{"formula": "gaseous HfCl3(OMe)", "case": "name: trichloro(methoxo)hafnium", "xc": "binary-encounter-Bethe (BEB) theory on Hartree-Fock orbitals with an ωB97M-V threshold", "remark": "not checked against measurements; Hartree-Fock's electronic state may differ from DFT's", "total cross section for ionization by electron impact at 12 eV [Å²]": 0.0764, "total cross section for ionization by electron impact at 15 eV [Å²]": 1.47, "total cross section for ionization by electron impact at 20 eV [Å²]": 5.34, "total cross section for ionization by electron impact at 30 eV [Å²]": 10.7, "total cross section for ionization by electron impact at 50 eV [Å²]": 15.2, "total cross section for ionization by electron impact at 70 eV [Å²]": 16.3}
{"formula": "gaseous SiH3(OiPr)", "case": "name: isopropoxysilane", "xc": "binary-encounter-Bethe (BEB) theory on Hartree-Fock orbitals with an ωB97M-V threshold", "remark": "not checked against measurements", "total cross section for ionization by electron impact at 12 eV [Å²]": 0.184, "total cross section for ionization by electron impact at 15 eV [Å²]": 1.08, "total cross section for ionization by electron impact at 20 eV [Å²]": 3.91, "total cross section for ionization by electron impact at 30 eV [Å²]": 8.41, "total cross section for ionization by electron impact at 50 eV [Å²]": 12.2, "total cross section for ionization by electron impact at 70 eV [Å²]": 13.1}
{"formula": "gaseous GaCl3(AsH3)", "case": "name: (arsine)trichlorogallium", "xc": "binary-encounter-Bethe (BEB) theory on Hartree-Fock orbitals with an ωB97M-V threshold", "remark": "not checked against measurements", "total cross section for ionization by electron impact at 12 eV [Å²]": 0.148, "total cross section for ionization by electron impact at 15 eV [Å²]": 2.02, "total cross section for ionization by electron impact at 20 eV [Å²]": 6.13, "total cross section for ionization by electron impact at 30 eV [Å²]": 11.5, "total cross section for ionization by electron impact at 50 eV [Å²]": 15.6, "total cross section for ionization by electron impact at 70 eV [Å²]": 16.3}
{"formula": "gaseous PtCl4", "case": "name: platinum tetrachloride", "xc": "binary-encounter-Bethe (BEB) theory on Hartree-Fock orbitals with an ωB97M-V threshold", "remark": "not checked against measurements; Hartree-Fock's electronic state may differ from DFT's", "total cross section for ionization by electron impact at 12 eV [Å²]": 0.117, "total cross section for ionization by electron impact at 15 eV [Å²]": 1.69, "total cross section for ionization by electron impact at 20 eV [Å²]": 5.33, "total cross section for ionization by electron impact at 30 eV [Å²]": 10.7, "total cross section for ionization by electron impact at 50 eV [Å²]": 15.2, "total cross section for ionization by electron impact at 70 eV [Å²]": 16.2}
{"formula": "gaseous Hf(OH)4", "case": "name: tetrahydroxohafnium", "xc": "binary-encounter-Bethe (BEB) theory on Hartree-Fock orbitals with an ωB97M-V threshold", "remark": "not checked against measurements; Hartree-Fock's electronic state may differ from DFT's", "total cross section for ionization by electron impact at 12 eV [Å²]": 0.125, "total cross section for ionization by electron impact at 15 eV [Å²]": 0.933, "total cross section for ionization by electron impact at 20 eV [Å²]": 3.02, "total cross section for ionization by electron impact at 30 eV [Å²]": 6.41, "total cross section for ionization by electron impact at 50 eV [Å²]": 9.60, "total cross section for ionization by electron impact at 70 eV [Å²]": 10.8}
{"formula": "gaseous SiF2ClBr", "case": "name: bromochlorodifluorosilane", "xc": "binary-encounter-Bethe (BEB) theory on Hartree-Fock orbitals with an ωB97M-V threshold", "remark": "not checked against measurements", "total cross section for ionization by electron impact at 12 eV [Å²]": 0.0344, "total cross section for ionization by electron impact at 15 eV [Å²]": 0.796, "total cross section for ionization by electron impact at 20 eV [Å²]": 2.79, "total cross section for ionization by electron impact at 30 eV [Å²]": 6.13, "total cross section for ionization by electron impact at 50 eV [Å²]": 9.16, "total cross section for ionization by electron impact at 70 eV [Å²]": 10.0}
{"formula": "gaseous ScCl2(SH)", "case": "name: dichloro(sulfanyl)scandium", "xc": "binary-encounter-Bethe (BEB) theory on Hartree-Fock orbitals with an ωB97M-V threshold", "remark": "not checked against measurements; Hartree-Fock's electronic state may differ from DFT's", "total cross section for ionization by electron impact at 12 eV [Å²]": 0.330, "total cross section for ionization by electron impact at 15 eV [Å²]": 1.99, "total cross section for ionization by electron impact at 20 eV [Å²]": 5.48, "total cross section for ionization by electron impact at 30 eV [Å²]": 9.62, "total cross section for ionization by electron impact at 50 eV [Å²]": 12.6, "total cross section for ionization by electron impact at 70 eV [Å²]": 13.1}
{"formula": "gaseous SF3", "case": "name: sulfur trifluoride", "xc": "binary-encounter-Bethe (BEB) theory on Hartree-Fock orbitals with an ωB97M-V threshold", "remark": "not checked against measurements", "total cross section for ionization by electron impact at 12 eV [Å²]": 0.0306, "total cross section for ionization by electron impact at 15 eV [Å²]": 0.170, "total cross section for ionization by electron impact at 20 eV [Å²]": 0.650, "total cross section for ionization by electron impact at 30 eV [Å²]": 2.25, "total cross section for ionization by electron impact at 50 eV [Å²]": 4.20, "total cross section for ionization by electron impact at 70 eV [Å²]": 5.06}
{"formula": "gaseous ZnH2", "case": "name: zinc dihydride", "xc": "binary-encounter-Bethe (BEB) theory on Hartree-Fock orbitals with an ωB97M-V threshold", "remark": "not checked against measurements", "total cross section for ionization by electron impact at 12 eV [Å²]": 0.171, "total cross section for ionization by electron impact at 15 eV [Å²]": 0.798, "total cross section for ionization by electron impact at 20 eV [Å²]": 1.71, "total cross section for ionization by electron impact at 30 eV [Å²]": 2.86, "total cross section for ionization by electron impact at 50 eV [Å²]": 3.71, "total cross section for ionization by electron impact at 70 eV [Å²]": 3.86}
{"formula": "gaseous butyrolactone", "case": "name: γ-butyrolactone", "xc": "binary-encounter-Bethe (BEB) theory on Hartree-Fock orbitals with an ωB97M-V threshold", "remark": "not checked against measurements", "total cross section for ionization by electron impact at 12 eV [Å²]": 0.144, "total cross section for ionization by electron impact at 15 eV [Å²]": 0.669, "total cross section for ionization by electron impact at 20 eV [Å²]": 2.50, "total cross section for ionization by electron impact at 30 eV [Å²]": 6.04, "total cross section for ionization by electron impact at 50 eV [Å²]": 9.56, "total cross section for ionization by electron impact at 70 eV [Å²]": 10.7}
{"formula": "gaseous MoF3Cl3", "case": "name: trichlorotrifluoromolybdenum", "xc": "binary-encounter-Bethe (BEB) theory on Hartree-Fock orbitals with an ωB97M-V threshold", "remark": "not checked against measurements; Hartree-Fock's electronic state may differ from DFT's", "total cross section for ionization by electron impact at 12 eV [Å²]": 0.0253, "total cross section for ionization by electron impact at 15 eV [Å²]": 0.686, "total cross section for ionization by electron impact at 20 eV [Å²]": 3.18, "total cross section for ionization by electron impact at 30 eV [Å²]": 7.84, "total cross section for ionization by electron impact at 50 eV [Å²]": 12.4, "total cross section for ionization by electron impact at 70 eV [Å²]": 13.8}
{"formula": "gaseous Zr(OH)4", "case": "name: tetrahydroxozirconium", "xc": "binary-encounter-Bethe (BEB) theory on Hartree-Fock orbitals with an ωB97M-V threshold", "remark": "not checked against measurements; Hartree-Fock's electronic state may differ from DFT's", "total cross section for ionization by electron impact at 12 eV [Å²]": 0.193, "total cross section for ionization by electron impact at 15 eV [Å²]": 1.13, "total cross section for ionization by electron impact at 20 eV [Å²]": 3.30, "total cross section for ionization by electron impact at 30 eV [Å²]": 6.74, "total cross section for ionization by electron impact at 50 eV [Å²]": 9.98, "total cross section for ionization by electron impact at 70 eV [Å²]": 11.2}
{"formula": "gaseous BCl3(thf)", "case": "name: trichloro(tetrahydrofuran)boron", "xc": "binary-encounter-Bethe (BEB) theory on Hartree-Fock orbitals with an ωB97M-V threshold", "remark": "not checked against measurements", "total cross section for ionization by electron impact at 12 eV [Å²]": 0.366, "total cross section for ionization by electron impact at 15 eV [Å²]": 2.35, "total cross section for ionization by electron impact at 20 eV [Å²]": 6.96, "total cross section for ionization by electron impact at 30 eV [Å²]": 13.9, "total cross section for ionization by electron impact at 50 eV [Å²]": 20.1, "total cross section for ionization by electron impact at 70 eV [Å²]": 21.5}
{"formula": "gaseous TiEtCl3", "case": "name: trichloro(ethyl)titanium", "xc": "binary-encounter-Bethe (BEB) theory on Hartree-Fock orbitals with an ωB97M-V threshold", "remark": "not checked against measurements; Hartree-Fock's electronic state may differ from DFT's", "total cross section for ionization by electron impact at 12 eV [Å²]": 0.187, "total cross section for ionization by electron impact at 15 eV [Å²]": 1.52, "total cross section for ionization by electron impact at 20 eV [Å²]": 5.71, "total cross section for ionization by electron impact at 30 eV [Å²]": 11.4, "total cross section for ionization by electron impact at 50 eV [Å²]": 16.1, "total cross section for ionization by electron impact at 70 eV [Å²]": 17.2}
{"formula": "gaseous GeBr4", "case": "name: germanium tetrabromide", "xc": "binary-encounter-Bethe (BEB) theory on Hartree-Fock orbitals with an ωB97M-V threshold", "remark": "not checked against measurements", "total cross section for ionization by electron impact at 12 eV [Å²]": 0.468, "total cross section for ionization by electron impact at 15 eV [Å²]": 3.23, "total cross section for ionization by electron impact at 20 eV [Å²]": 8.09, "total cross section for ionization by electron impact at 30 eV [Å²]": 13.8, "total cross section for ionization by electron impact at 50 eV [Å²]": 17.7, "total cross section for ionization by electron impact at 70 eV [Å²]": 18.0}
{"formula": "gaseous B(CH2SiMe3)Cl2", "case": "name: dichloro(trimethylsilylmethyl)borane", "xc": "binary-encounter-Bethe (BEB) theory on Hartree-Fock orbitals with an ωB97M-V threshold", "remark": "not checked against measurements", "total cross section for ionization by electron impact at 12 eV [Å²]": 0.228, "total cross section for ionization by electron impact at 15 eV [Å²]": 2.02, "total cross section for ionization by electron impact at 20 eV [Å²]": 7.19, "total cross section for ionization by electron impact at 30 eV [Å²]": 14.6, "total cross section for ionization by electron impact at 50 eV [Å²]": 20.6, "total cross section for ionization by electron impact at 70 eV [Å²]": 21.7}
{"formula": "gaseous MoCl5(OH)", "case": "name: pentachloro(hydroxo)molybdenum", "xc": "binary-encounter-Bethe (BEB) theory on Hartree-Fock orbitals with an ωB97M-V threshold", "remark": "not checked against measurements; Hartree-Fock's electronic state may differ from DFT's", "total cross section for ionization by electron impact at 12 eV [Å²]": 0.142, "total cross section for ionization by electron impact at 15 eV [Å²]": 1.88, "total cross section for ionization by electron impact at 20 eV [Å²]": 6.53, "total cross section for ionization by electron impact at 30 eV [Å²]": 13.1, "total cross section for ionization by electron impact at 50 eV [Å²]": 18.8, "total cross section for ionization by electron impact at 70 eV [Å²]": 20.0}
{"formula": "gaseous TaF4(NH2)", "case": "name: amidotetrafluorotantalum", "xc": "binary-encounter-Bethe (BEB) theory on Hartree-Fock orbitals with an ωB97M-V threshold", "remark": "not checked against measurements; Hartree-Fock's electronic state may differ from DFT's", "total cross section for ionization by electron impact at 12 eV [Å²]": 0.0539, "total cross section for ionization by electron impact at 15 eV [Å²]": 0.310, "total cross section for ionization by electron impact at 20 eV [Å²]": 1.12, "total cross section for ionization by electron impact at 30 eV [Å²]": 3.97, "total cross section for ionization by electron impact at 50 eV [Å²]": 7.07, "total cross section for ionization by electron impact at 70 eV [Å²]": 8.44}
{"formula": "gaseous AlCl3(NHMe2)", "case": "name: trichloro(dimethylamine)aluminium", "xc": "binary-encounter-Bethe (BEB) theory on Hartree-Fock orbitals with an ωB97M-V threshold", "remark": "not checked against measurements", "total cross section for ionization by electron impact at 12 eV [Å²]": 0.151, "total cross section for ionization by electron impact at 15 eV [Å²]": 2.08, "total cross section for ionization by electron impact at 20 eV [Å²]": 6.44, "total cross section for ionization by electron impact at 30 eV [Å²]": 12.7, "total cross section for ionization by electron impact at 50 eV [Å²]": 17.9, "total cross section for ionization by electron impact at 70 eV [Å²]": 19.0}
{"formula": "gaseous SnF4(AsH3)", "case": "name: (arsine)tetrafluorotin", "xc": "binary-encounter-Bethe (BEB) theory on Hartree-Fock orbitals with an ωB97M-V threshold", "remark": "not checked against measurements", "total cross section for ionization by electron impact at 12 eV [Å²]": 0.0255, "total cross section for ionization by electron impact at 15 eV [Å²]": 0.315, "total cross section for ionization by electron impact at 20 eV [Å²]": 1.82, "total cross section for ionization by electron impact at 30 eV [Å²]": 5.34, "total cross section for ionization by electron impact at 50 eV [Å²]": 8.81, "total cross section for ionization by electron impact at 70 eV [Å²]": 10.1}
{"formula": "gaseous GeH3Cl", "case": "name: chlorogermane", "xc": "binary-encounter-Bethe (BEB) theory on Hartree-Fock orbitals with an ωB97M-V threshold", "remark": "not checked against measurements", "total cross section for ionization by electron impact at 12 eV [Å²]": 0.171, "total cross section for ionization by electron impact at 15 eV [Å²]": 1.13, "total cross section for ionization by electron impact at 20 eV [Å²]": 3.20, "total cross section for ionization by electron impact at 30 eV [Å²]": 5.84, "total cross section for ionization by electron impact at 50 eV [Å²]": 7.65, "total cross section for ionization by electron impact at 70 eV [Å²]": 7.81}
{"formula": "gaseous GaO(OH)", "case": "name: hydroxooxogallium", "xc": "binary-encounter-Bethe (BEB) theory on Hartree-Fock orbitals with an ωB97M-V threshold", "remark": "not checked against measurements", "total cross section for ionization by electron impact at 12 eV [Å²]": 0.339, "total cross section for ionization by electron impact at 15 eV [Å²]": 0.980, "total cross section for ionization by electron impact at 20 eV [Å²]": 2.20, "total cross section for ionization by electron impact at 30 eV [Å²]": 3.98, "total cross section for ionization by electron impact at 50 eV [Å²]": 5.68, "total cross section for ionization by electron impact at 70 eV [Å²]": 6.26}